As8Se3S9 (P-1) by HSE06+D3 => computed band gap 1.52 eV
NaCdBi (Pnma), (101) surface by r2SCAN+rVV10 => work function Φ 3.40 eV
Ruddlesden-Popper Ba2ZrO4 (I4/mmm), O on Ba's site by the study of a defect in DD-RSH-CAM (with r2SCAN's lattice and size correction) => defect acceptor ionization energy EA − EV from DD-RSH-CAM 0.95 eV, deepest defect level from the nearest band edge (DD-RSH-CAM) 2.58 eV
Ba1 Li1 N1 (P4_2/mmc, No. 131) by r2SCAN => average volume per atom 20.6 A^3/atom
Fe2 Zn5 (R-3m, No. 166) by r2SCAN => average volume per atom 13.7 A^3/atom
Nd3GaC3 (Pmma), (100) surface by r2SCAN+D4 => specific surface energy 1.49 J/m^2
V5Se4 (I4/m), (100) surface by PBEsol => specific surface energy 0.75 J/m^2
LaGe (Cmcm), (021) surface by r2SCAN => adsorption energy E_ads of H at the r2SCAN level -0.473 eV, ΔE_CO* (r2SCAN) -1.54 eV, r2SCAN adsorption energy of H relative to that of CO 1.07 eV
As1 Ge2 La6 Te3 (C2/m, No. 12) by r2SCAN+rVV10 => bulk elastic modulus 61 GPa
BaZnAsF (P4/nmm) by DD-RSH-CAM with spin-orbit coupling => computed band gap 1.34 eV
Nb1 O36 Zn35 (Cm, No. 8) by r2SCAN => maximum local moment m_max 0.43 Bohr magnetons, magnetisation μ0M 0.00 T, magnitude of the spin polarisation of the Fermi-level density of states 0.00 %
Au3 K1 Sn3(011) surface (Pmmn, No. 59) by r2SCAN => work function Φ 3.13 eV
SrSbO3 (P21/c) by HSE06 => computed smallest direct gap 2.87 eV, computed Eg^SOC 1.97 eV
O32 Tc1 Zr15 (P1, No. 1) by r2SCAN => shear modulus of elasticity 91 GPa, Young's modulus 239 GPa
Mg3 Se1 Te2 (Cmc2_1, No. 36) by HSE06 => average volume per atom 31.1 A^3/atom
In2 Rb1 Tl2 (I4/mmm, No. 139) by r2SCAN+rVV10 => average volume per atom 32.3 A^3/atom
Ag8 Ge4 Hg3 Mo1 O16 (C2, No. 5) by r2SCAN => density 7.28 g/cm³, decomposition energy (negative if stable) 200 meV/atom, atomisation energy per atom 3.70 eV per atom
Bi2 Ga1 Se4(0001) surface (R-3m, No. 166) by optB88-vdW => work function Φ 5.38 eV
Ba2 Mg1 O7 Si2 (P-42_1m, No. 113) by DD-r2SCANH with spin-orbit coupling => computed band gap 8.21 eV [measured: Ba2 Mg1 O7 Si2 (phase not stated): band gap 7.44 eV (approximate, host of Eu-doped phosphor, photoluminescence excitation)]
cubic BaSnO3 by derived from HSE06, and from the study of self-trapping (r2SCAN+rVV10, with the carrier's self-interaction removed), with any spin-orbit correction => computed bandgap with any SOC correction, minus the depth of the hole polaron level 1.69 eV
K3 O12 U4 (Im-3m, No. 229) by r2SCAN => average volume per atom 16.3 A^3/atom
Ge1 Te3 Y4 (Cmmm, No. 65), temperature: 1600 by PET-MAD, by classical dynamics => average linear CTE (300–1600 K, MD with a universal MLIP) 14.1 ppm/K
Ag1 Nb1 Rb2 Se4 (Fddd, No. 70) by r2SCAN+rVV10 => density 4.50 g/cm³, decomposition energy (negative if stable) -25 meV/atom, atomisation energy per atom 3.87 eV per atom
Ca3 O1 Zn1(210) surface (Pm-3m, No. 221) by r2SCAN => work function Φ 2.85 eV
RbNdTe4 (P4/nbm) by HSE06 (remark: 4f levels left out) => computed smallest direct gap 1.57 eV, computed Eg^SOC 0.74 eV
Al2 Au1 Sc1(010) surface (Cmcm, No. 63) by r2SCAN+rVV10 => specific surface energy 1.58 J/m^2
monoclinic Sr2CaWO6 by r2SCAN => bulk elastic modulus 128 GPa
P2 Rb3 S8 Sm1 (P2_1, No. 4) by r2SCAN+rVV10 (remark: 4f moments left out) => net magnetic moment μ 0.00 μB/atom
Ga2 Ta1(311) surface (Cmmm, No. 65), slab: large by BEEF-vdW, on RPBE's structures => H adsorption energy (BEEF-vdW) -0.29 eV
Bi4 Sr3 Zn2 (C2/m, No. 12) by r2SCAN+rVV10 => bulk elastic modulus 37 GPa
Bi2 Pb2 S1 Te4 (P-3m1, No. 164) by the study of doping limits (r2SCAN+rVV10, against HSE06's band edges) => depth of the n-type pinning level below the bottom of the conduction band 0.239 eV, p-type doping limit relative to the valence band maximum 0.17 eV
Ba3 S5 Si1 (Pnma, No. 62) by HSE06 => computed band gap 3.82 eV